Calculations on V_O-Sn_Hf in monoclinic HfO2 (oxygen site having 3 hafnium neighbours, mean distance 2.08 Å, excess of spin-up over spin-down worth 0 μB at charge 0 and 1 μB at charge -1) with DD-r²SCAN (remark: such values missed their lab check) yield an E_em^vert (e⁻ capture, initial q = 0) of 0.29 eV and a vertical optical ionization energy, electron to the conduction band, initial charge state -1 of 2.44 eV. Calculations on Ta_Si in β-Si3N4 (No. 176) (M_tot = 0 μ_B at q = -1, M_tot = 1 μ_B at q = -2) with DD-r²SCAN (remark: the spin is unsure; such values missed their lab check) yield an E_em^vert (e⁻ capture, initial q = -1) of 0.47 eV, a vertical optical ionization energy, electron to the conduction band, initial charge state -2 of 2.06 eV, a vertical luminescence energy for valence-band hole capture, initial defect charge -2 of 4.89 eV and a vertical optical transition energy for hole ionization at q = -1 of 6.48 eV. With HISS, we obtain for H_i-V_Ga in wurtzite GaN (M_tot = 1 μ_B at q = +1, M_tot = 2 μ_B at q = 0) (remark: the spin is unsure; may be a broken-symmetry spin state; such values missed their lab check) an E_em^vert (e⁻ capture, initial q = +1) of 2.16 eV, a vertical optical ionization energy, electron to the conduction band, initial charge state 0 of 3.63 eV, a vertical luminescence energy for valence-band hole capture, initial defect charge 0 of 0.42 eV and a vertical optical transition energy for hole ionization at q = +1 of 1.90 eV. Calculations on Hf_i in Si-I (M_tot = 3 μ_B at q = +1, M_tot = 2 μ_B at q = 0) with r²SCAN (remark: the spin is unsure; such energies were too low in their lab check) yield an E_em^vert (e⁻ capture, initial q = +1) of 0.16 eV, a vertical optical ionization energy, electron to the conduction band, initial charge state 0 of 0.25 eV, a vertical luminescence energy for valence-band hole capture, initial defect charge 0 of 0.52 eV and a vertical optical transition energy for hole ionization at q = +1 of 0.61 eV. Calculations on P_O in α-quartz SiO2 (M_tot = 2 μ_B at q = +1, M_tot = 1 μ_B at q = 0) with HSE (remark: the spin is unsure; such energies were too low in their lab check) yield an E_em^vert (e⁻ capture, initial q = +1) of 4.27 eV, a vertical optical ionization energy, electron to the conduction band, initial charge state 0 of 6.78 eV, a vertical luminescence energy for valence-band hole capture, initial defect charge 0 of 1.04 eV and a vertical optical transition energy for hole ionization at q = +1 of 3.55 eV. With HISS, we obtain for Mo_Zr in monoclinic ZrO2 (M_tot = 1 μ_B at q = +1, M_tot = 2 μ_B at q = 0) (remark: such values missed their lab check) an E_em^vert (e⁻ capture, initial q = +1) of 2.04 eV and a vertical optical ionization energy, electron to the conduction band, initial charge state 0 of 4.27 eV. Calculations on V_C-As_Si in 4H-SiC (No. 186) (hk configuration, Si(h) and C(k) sites, total magnetic moment 0 μ_B for q = +3 and 1 μ_B for q = +2) with HISS (remark: the pair isn't bound at some charges; such values missed their lab check) yield an E_em^vert (e⁻ capture, initial q = +3) of 2.01 eV, a vertical optical ionization energy, electron to the conduction band, initial charge state +2 of 3.16 eV, a vertical luminescence energy for valence-band hole capture, initial defect charge +2 of 0.52 eV and a vertical optical transition energy for hole ionization at q = +3 of 1.67 eV. Calculations on Ca on Al's site in α-Al2O3 (R-3c) (net spin 2 μB at charge +1 and 1 μB at charge 0) with HISS (remark: such values missed their lab check) yield an E_em^vert (e⁻ capture, initial q = +1) of 6.49 eV and a vertical optical transition energy for hole ionization at q = +1 of 2.96 eV.